Computed values

With RPBE, we obtain for the hcp Ru (10-11)[1-210] symmetrical tilt grain boundary containing S (solute coverage 1.52 atoms/nm²) (remark: the same calculation in r2SCAN missed its lab check) a segregation energy from its most stable site in bulk Ru (negative if bound) (most stable site) of -0.96 eV.